Crystal	Symmetry	Method	Remark	E_f [eV per atom]
Mg4Sn2STe5	P3m1	r2SCAN	-	-0.8
rhombohedral ZnPb3S3Se	R3m, #160	WC	doubtful: it includes the strain energy of another functional's geometry	-0.6
monoclinic Mg2Al2FeS6	C2/m, #12	r2SCAN	-	-1.2
tetragonal Mn4Al3	I4/mmm, #139	r2SCAN	-	0.0
tetragonal HfWO4	I-4m2, #119	r²SCAN+rVV10	doubtful: it includes the strain energy of another functional's geometry	-2.8
rhombohedral Mg3Cd4Se7	R3m, #160	r²SCAN+SOC	doubtful: it includes the strain energy of another functional's geometry	-1.1
Cd5MgSTe5	Pmm2	r2SCAN	-	-0.7
hexagonal VCo6Ge6	P6/mmm, #191	PET-OMat-S (machine-learned potential)	-	-0.2
rhombohedral CuBiSeTe	R-3m, #166	rev-vdW-DF2	-	-0.2
orthorhombic Ti2CoIrGe2	Pmc2_1, #26	PET-OMat-S (machine-learned potential)	-	-0.7
tetragonal SnGe2SeTe2	I4/mmm, #139	PET-OMat-S (machine-learned potential)	-	-0.2
hexagonal Ni2Cu2InSb	P-6m2, #187	WC	doubtful: it includes the strain energy of another functional's geometry	0.0